First-principles data

crystal	symmetry	system	method	remark	result
diffusive transport of hydrogen in the bulk of copper	-	-	RPBE	the same calculation in r2SCAN missed its lab check	activation energy including any defect formation 0.31 eV
clean Al(111)	-	ordered monolayer of the thiol C18H38S (R-SH → RS* + ½ H2, R = octadecyl), 4.15 molecules per nm², 2 per cell	r2SCAN+rVV10 on rev-vdW-DF2 geometries	not checked against measurements; a thicker slab binds a little more weakly	reaction energy per molecule (from the uncoated surface and the gas, negative if favourable) -2.55 eV
interstitial C near the interface of nitrided SiO2 on 4H-SiC(11-20)	-	0.1 Å into the amorphous SiO2 from interface 2, bonded to 1 H + 1 N + 1 Si at charge +2, bonded to 1 O + 2 Si at charge -2, Fermi level at the VBM of 4H-SiC, against graphite	HISS	one site in one model; the defect moves or rebonds away from this site; not checked against measurements	formation energy (charge +2) 2.43 eV; formation energy (charge +1) 2.85 eV; formation energy (charge 0) 3.31 eV
zircon (ZrSiO4)	-	Si-site Ce (Ce(Si))	HSE06	less sure for a partly filled d or f shell; the carriers may be the host's own; a charge may not be stable; the host's gap may be too narrow; not checked against measurements	transition level above valence band (+2/0) 1.18 eV; transition level below conduction band (+2/0) 5.28 eV
adsorbate-free Si(001)-(2×1) strained biaxially by +3.0% in the surface plane	-	reaction Pb (adatom) + Si (top layer) → Pb (top layer) + Si (adatom) (incorporation of an adatom), 2.51 nm² cell	HSE06-D3(BJ)//r2SCAN+rVV10	not checked against measurements	incorporation energy (negative if favourable) 0.17 eV
amorphous indium-gallium oxide (2:1 In:Ga)	-	Ga atom (bonded to 5 O; to 4 O without the defect; 3.33 Å from the defect) at an O vacancy (charge +2; the missing O was bonded to 3 In; nearest metals In at 1.8 Å, In at 2.1 Å, In at 2.5 Å, In at 3.3 Å and Ga at 3.3 Å)	r2SCAN	not checked against measurements; a learned potential made the glass; includes a lasting rearrangement of the glass; without the cell's charged background, about 0.2 eV higher per unit of positive charge; with the core hole its sign may differ	initial-state Ga 1s binding-energy shift (relative to its element's mean in the defect-free film) 0.07 eV; initial-state Ga 1s binding-energy shift (relative to the same atom without the defect) 0.04 eV
Si(111), with one H on each top Si atom, then modified (added HF: 1.7 per nm²)	-	recoil ejection of H from the surface, kick along the outward normal to the H atom, which has 1 H-Si bond to the surface and is outermost, 1.15 nm² cell at 0 K	PBEsol on r2SCAN geometries	the same calculation in r2SCAN missed its lab check on differences between elements' cohesive energies	frozen-atom removal energy (to take neutral H far away with every atom frozen) 3.86 eV
formation of SiCl(CH2)(CH3)2 and NH3 from SiCl(CH3)3 and NH2 via gas-phase abstraction	-	-	r2SCAN-D4//ωB97X-D3(BJ)	-	reaction enthalpy at 298 K -22.4 kJ/mol
bare (110) face of rutile SnO2	-	reaction Hf(NMe2)4 → Hf(NMe2)3* + NMe2* (dissociative adsorption), 1.29 nm² cell	r2SCAN+rVV10	not checked against measurements; other bonds change too; sensitive to the slab's thickness	reaction energy (from the separated reactants to the product) -5.34 eV
tungsten-doped α-Ga2O3 (R-3c), 6.25% Ga-site substitution, 2.6×10²¹ cm⁻³	-	periodic array of neutral dopants, at the undoped r2SCAN lattice, no spin-orbit coupling	LAK on r2SCAN geometries	not checked against measurements; one dopant per cell can't show mixed charge states	number of free carriers per dopant in the host's bands 0.00
near-interfacial V_O defect with one S atom added, a-HfO2 on a-In2O3	-	5.4 Å into the amorphous HfO2 from interface 1	r2SCAN	one site in one model; one charge is only metastable; the defect moves or rebonds away from this site; includes a wider rearrangement of the stack; an unsure charge correction; its depth differs with its charge; the same calculation in HSE06 missed its lab check	transition level above valence band of amorphous In2O3 (+6/0) 1.30 eV; transition level above valence band of amorphous In2O3 (+4/+3) 1.88 eV
pristine monoclinic HfO2(001)	-	surface Hf atom (bonded to 6 O, and to F of the adsorbate; 1.2 Å below the adsorbate-free surface's top heavy atom) beside intact adsorbed hexafluorobutadiene, coverage 0.95 per nm²	r2SCAN on r2SCAN+rVV10 geometries	the surface is metastable, as it has a lower form; at best metastable, as a reacted form is lower; a bond of the surface opens	Bader charge of Hf (ground state) 2.64 e; Bader charge of Hf (with the core hole, counting its charge) 2.79 e
carbon	Fd-3m	substitutional Au impurity (Au(C)), net spin 1 μB at charge +2 and 2 μB at charge +1	HSE06 + one-dimensional multiphonon theory	the spin is unsure; from an extrapolated curve; other routes probably dominate; such values missed their lab check badly, and real capture can be far faster	direct multiphonon capture cross-section at 300 K (hole capture at charge +1) 1.1e-20 cm²; direct multiphonon capture cross-section at 150 K (hole capture at charge +1) 1.9e-22 cm²; direct multiphonon capture cross-section at 450 K (hole capture at charge +1) 1.1e-19 cm²; direct multiphonon capture coefficient at 300 K (hole capture at charge +1) 1.6e-13 cm³/s; activation energy of the capture cross-section near 300 K (hole capture at charge +1) 0.15 eV
nickel monosilicide	Pnma	Si-site Ca (Ca(Si))	optB86b-vdW on r2SCAN geometries	not checked against measurements	solution energy (against bulk Ca and bulk Si) 1.41 eV
amorphous indium-zinc oxide (5:1 In:Zn)	-	O atom (bonded to 3 In and 1 Zn; to 2 In and 1 Zn without the defect; 3.18 Å from the defect) at interstitial H (charge -1; as a hydroxyl; nearest metals Zn at 2.5 Å, In at 2.7 Å, In at 2.9 Å, In at 2.9 Å and In at 3.1 Å)	r2SCAN	such values missed their lab check; a learned potential made the glass; it may ionize in a larger cell; metals trap two of the electrons, and in HSE06 such forms are almost never as stable as charge +1; includes a lasting rearrangement of the glass	quadrupole coupling C_Q of ¹⁷O 3.12 MHz; field-gradient asymmetry η 0.03
gaseous BMe2(SiCl3)	-	name: dimethyl(trichlorosilyl)borane	G0W0@ωB97X-D3(BJ)//ωB97X-D3(BJ)	-	binding energy of occupied level 1 (counted from the highest, with levels of like energy grouped) 10.4 eV; binding energy of occupied level 2 (counted from the highest, with levels of like energy grouped) 11.6 eV; binding energy of occupied level 3 (counted from the highest, with levels of like energy grouped) 12.0 eV; binding energy of occupied level 4 (counted from the highest, with levels of like energy grouped) 12.2 eV; binding energy of occupied level 5 (counted from the highest, with levels of like energy grouped) 12.6 eV; binding energy of occupied level 6 (counted from the highest, with levels of like energy grouped) 13.2 eV